orthorhombic In2GaP3 in Imm2 by LDA → energy of formation -0.3 eV per atom
orthorhombic Cd3MgS4 in Cmmm by BLYP (remark: doubtful: it includes the strain energy of another functional's geometry) → energy of formation -0.8 eV per atom
trigonal Ti2S in P-3m1 by PBEsol → energy of formation -1.0 eV per atom
orthorhombic WMo3S8 in Cmcm by PET-OMat-S+D3(BJ) (machine-learned potential) → energy of formation -1.0 eV per atom
trigonal ScTa in P-3m1 by r²SCAN → energy of formation 0.2 eV per atom
monoclinic Pd4GeSi3 in Pm by optB86b-vdW (remark: doubtful: it includes the strain energy of another functional's geometry) → energy of formation -0.5 eV per atom
orthorhombic MgSiO3 in Imm2 by PBEsol → energy of formation -2.7 eV per atom [lab value: MgSiO3 (phase not stated): formation enthalpy = -1548 kJ/mol (298 K)]
rhombohedral AuSbAsCl in R3m by PET-MAD-S 1.6 (machine-learned potential) → energy of formation 0.0 eV per atom
rhombohedral CoAgBr2 in R3m by SevenNet-l3i5 (machine-learned potential) → energy of formation 0.0 eV per atom
Cu2AlGaO4 in P-3m1 by r²SCAN → energy of formation -1.9 eV per atom
Co3Fe in P4/mmm by r²SCAN (remark: not the ground state; doubtful: it includes the strain energy of another functional's geometry) → energy of formation 0.2 eV per atom
monoclinic Ge13Si3 in Cm by MACE-MPA-0 (machine-learned potential) → energy of formation 0.0 eV per atom
orthorhombic Ti2MoRu3Si3 in Amm2 by r²SCAN → energy of formation -0.7 eV per atom
Nb2S3Se in P-6m2, P3m1 order with 15% unlike pairs by LDA (remark: doubtful: it includes the strain energy of another functional's geometry) → energy of formation -1.2 eV per atom
monoclinic Bi3V3N8 in Pm by r2SCAN+D3(BJ) (remark: doubtful: it includes the strain energy of another functional's geometry) → energy of formation -0.1 eV per atom
tetragonal HfZr2SnSe8 in I-4 by MACE-MPA-0 (machine-learned potential) → energy of formation -0.9 eV per atom
orthorhombic Li4ZrO4 in Cmcm by PBE (remark: doubtful: it includes the strain energy of another functional's geometry) → energy of formation -2.4 eV per atom [lab value: Li4ZrO4 (phase not stated): formation enthalpy = -567 kcal/mol, or -2.73 eV/atom (single crystal, 298 K)]
tetragonal KBiRu2O6 in P4/mmm by revPBE (remark: doubtful: it includes the strain energy of another functional's geometry) → energy of formation -0.9 eV per atom
tetragonal BaZrO2I2 in P4mm by PBE (remark: doubtful: it includes the strain energy of another functional's geometry) → energy of formation -2.3 eV per atom
orthorhombic CoPd2Si6 in Immm by PBE (remark: doubtful: it includes the strain energy of another functional's geometry) → energy of formation -0.3 eV per atom
tetragonal Pb2BiTaO6 in P4/mmm by PBE → energy of formation -1.5 eV per atom
monoclinic TiSnNbS6 in Cm by rev-vdW-DF2 (remark: doubtful: it includes the strain energy of another functional's geometry) → energy of formation -1.0 eV per atom
MgHgZn2S4 in P3m1 by MACE-MPA-0 (machine-learned potential) → energy of formation -0.8 eV per atom
hexagonal WSTe in P6_3mc by LDA → energy of formation -0.5 eV per atom
rhombohedral CoNiSi4 in R-3m by SCAN (remark: doubtful: it includes the strain energy of another functional's geometry) → energy of formation -0.4 eV per atom
orthorhombic Fe2Ni in Cmme by r²SCAN (remark: doubtful: it includes the strain energy of another functional's geometry) → energy of formation 0.0 eV per atom
cubic LaAlO3 by r²SCAN (remark: doubtful: it includes the strain energy of another functional's geometry) → energy of formation -3.7 eV per atom [lab value: LaAlO3 (perovskite, R-3c): formation enthalpy = -1801.6 kJ/mol (298 K)]
Hg2Zn2P2BrCl in P3m1 by PBEsol → energy of formation -0.3 eV per atom
Nd2Cu9Fe3P7 in P-6 by PBE → energy of formation -0.4 eV per atom
tetragonal Mn2AsCl in P4mm by LDA (remark: doubtful: it includes the strain energy of another functional's geometry) → energy of formation -0.2 eV per atom
tetragonal ScSi2TaO8 in I-4m2 by MACE-MPA-0+D3(BJ) (machine-learned potential) → energy of formation -3.2 eV per atom
orthorhombic Co2PtNi in Pmmm by PBEsol → energy of formation 0.0 eV per atom